Crystal & Symmetry & Theory & Drude plasma energy ħΩ_p [eV] & Fermi-surface rms average of v_F [×10⁵ m/s] & ρλ [×10⁻¹⁶ Ω m²] & Plasma frequency along the direction where it is lowest [eV] & max. plasma freq. [eV] & Product of resistivity and electron mean free path along the most favourable axis [×10⁻¹⁶ Ω m²] \\
\hline
Nb14MoIn intermetallic & P4/mmm & r²SCAN & 4.84 & 3.62 & 8.57 & 4.81 & 4.90 & 8.06 \\
CaYAuSi3 (calcium yttrium gold silicide) & Fmmm & r²SCAN & 3.43 & 5.04 & 22.2 & 3.06 & 3.91 & 18.0 \\